First-principles data

## HfO2(-111) (monoclinic, hydroxylated, 2.3 terminal OH nm⁻² + 2.3 bridging OH nm⁻²), surface O atom (bonded to 3 Hf, and to N of the adsorbate; 1.2 Å below the adsorbate-free surface's top heavy atom) beside intact adsorbed NH, surface coverage 0.76 nm⁻²
r2SCAN+rVV10 results
length of the shortest oxygen–hafnium bond: 2.23 Å
longest O–Hf bond length: 2.36 Å
O(surface)-N(adsorbate) bond distance: 1.48 Å